Simulation summary

formula, symmetry, system, method, calculated band gap [eV]
TaHf2S4TeSe, "Cm, no. 8", -, HSE06+D3(BJ), 0.00
BaFeSi3, -, "film, in (100) orientation,, about 8 Å thick (on the ordered crystal's own axes)", DFT-HSE06, 0.00